Formula & Space group & System & Functional & Calculated smallest direct gap [eV] \\
\hline
Ga$_3$PAs$_2$ & P3m1 & applied [1$\bar{1}$00]–[0001] shear of +2.25% & DFT-PBEsol & 0.707 \\